Computed values

Crystal  System  Theory  Remark  ¹³⁷Ba nuclear quadrupole coupling constant [MHz]  Integrated spin magnetization in the atom's Voronoi volume [electrons]
monoclinic HfO2  Ba–Li defect pair (Ba_Hf–Li_i), charge 0, spin 1/2, about C1 symmetry, nucleus: Ba with 8 O at 2.37 to 3.21 Å, part of the defect, 4.41 Å from the atom with the most spin  PBEsol on HSE06 geometries  this charge is never the stable one  -110  0.017